DFT results

Q: What does HSE12 give for Ag₂GeSe₈SiSn₂ in C2, monoclinic (remark: doubtful: the cell and its end members may not have kept one structure)?
A: The enthalpy of mixing ΔH_mix from the I4̄ end members AgSnSiSe₄ and AgSnGeSe₄ is 0.220 meV/atom.